According to PET-OMat-S (machine-learned potential), FeTiBa2O6 (P4/mmm) has an elastic constant C44 of 101.5 GPa, a Hill-averaged Poisson ratio of 0.225, a polycrystalline longitudinal sound velocity of 6.391 km/s, a S-wave velocity of the polycrystalline material of 3.806 km/s and a Debye temperature Θ_D from the average sound velocity of 531.3 K. At the PET-OMat-S (machine-learned potential) level, VTiCa2O6 (P4/mmm) shows an elastic constant C44 of 84.00 GPa. At the PET-OMat-S (machine-learned potential) level, Al2NiRu (P4/mmm) shows an elastic constant C44 of 104.9 GPa. At the PET-OMat-S (machine-learned potential) level, GaNiV2N (P4/mmm) shows an elastic constant C44 of 90.05 GPa. At the DFT (PBE) level, CsCl-type HgLu shows an elastic constant C44 of 39.58 GPa, a Hill-averaged Poisson ratio of 0.318, a polycrystalline longitudinal sound velocity of 2.944 km/s, a S-wave velocity of the polycrystalline material of 1.520 km/s and a Debye temperature Θ_D from the average sound velocity of 175.0 K. According to PET-MAD-S 1.6 (machine-learned potential), Zr3HfCN3 (R3m) has an elastic constant C44 of 167.6 GPa, a Hill-averaged Poisson ratio of 0.218, a polycrystalline longitudinal sound velocity of 6.801 km/s, a S-wave velocity of the polycrystalline material of 4.085 km/s and a Debye temperature Θ_D from the average sound velocity of 582.9 K. According to SevenNet-0 (machine-learned potential), Co2TaNb (P4/mmm) has an elastic constant C44 of 15.44 GPa, a Hill-averaged Poisson ratio of 0.447, a polycrystalline longitudinal sound velocity of 4.241 km/s, a S-wave velocity of the polycrystalline material of 1.312 km/s and a Debye temperature Θ_D from the average sound velocity of 181.5 K. At the MACE-MPA-0 (machine-learned potential) level, In2GaAlN4 (P-42m) shows an elastic constant C44 of 85.03 GPa, a Hill-averaged Poisson ratio of 0.293, a Vickers hardness (empirical model) of 9.547 GPa, a polycrystalline longitudinal sound velocity of 6.021 km/s, a S-wave velocity of the polycrystalline material of 3.257 km/s and a Debye temperature Θ_D from the average sound velocity of 456.6 K. According to PET-OMAD-S (machine-learned potential), Ga6PAs5 (P3m1) has an elastic constant C44 of 33.15 GPa, a Hill-averaged Poisson ratio of 0.257, a Vickers hardness (empirical model) of 5.749 GPa, a polycrystalline longitudinal sound velocity of 4.770 km/s, a S-wave velocity of the polycrystalline material of 2.726 km/s and a Debye temperature Θ_D from the average sound velocity of 320.6 K. At the MACE-MPA-0 (machine-learned potential) level, Ni6PSn2 (P-62m) shows an elastic constant C44 of 34.35 GPa. According to MACE-MPA-0 (machine-learned potential), AlGa2PAs2 (P3m1) has an elastic constant C44 of 33.42 GPa. At the MACE-MPA-0 (machine-learned potential) level, MgCu2Si2O6 (R-3) shows an elastic constant C44 of 1.83 GPa and a Hill-averaged Poisson ratio of 0.348. At the vdW-DF-cx level, HfIr3 (Pm-3m) shows an elastic constant C44 of 226.9 GPa, a Hill-averaged Poisson ratio of 0.273, a polycrystalline longitudinal sound velocity of 5.049 km/s, a S-wave velocity of the polycrystalline material of 2.821 km/s and a Debye temperature Θ_D from the average sound velocity of 377.1 K. According to MACE-MPA-0 (machine-learned potential), Ba2ZrSnO6 (P4/mmm) has an elastic constant C44 of 77.29 GPa. At the SevenNet-0 (machine-learned potential) level, AlGaInAs3 (P3m1) shows an elastic constant C44 of 17.85 GPa. At the SevenNet-l3i5 (machine-learned potential) level, Sr2FeBiO6 (P4/mmm) shows an elastic constant C44 of 58.76 GPa, a Hill-averaged Poisson ratio of 0.260, a polycrystalline longitudinal sound velocity of 5.852 km/s, a S-wave velocity of the polycrystalline material of 3.334 km/s and a Debye temperature Θ_D from the average sound velocity of 457.2 K.